V2Sn (space group I4/mmm), at 3 GPa by r2SCAN-L -> density of states within about 0.2 eV of the Fermi level 0.673 states/eV per atom, mean Fermi velocity 3.181 10⁵ m/s